Crystal & Space group & Functional & ΔE relative to Fm$\bar{3}$m [meV atom⁻¹] \\
\hline
ZrS$_2$ & P4$_2$/nmc & GGA-PBEsol & -55.57 \\